1. Mg<sub>6</sub>SSe<sub>3</sub>Te<sub>2</sub> (P3m1): r²SCAN m<sub>h</sub>* (harmonic average over directions) 0.552 m_0